DFT results

TiCo6P4 (space group P-6m2) / r2SCAN + spin-orbit coupling / orbital moments (spins along c, Ti): 0.006 μB / orbital moments (spins along a, Ti): 0.009 μB